{"formula": "V6WMo", "sg": "P4/mmm", "case": "neutral V vacancy (site 2 of 3), 32-atom cell", "xc": "HSE06", "DOS within ~0.4 eV of E_F [states/eV per atom]": 1.013}
{"formula": "NbIr", "sg": "Pmma", "case": "Ir-site Ga (GaIr) (site 1 of 2), substitution level 1/12", "xc": "r2SCAN", "remark": "doubtful: the average over energy may be far from the value at the Fermi level itself, and can even change the other way", "DOS within ~0.4 eV of E_F [states/eV per atom]": 0.766}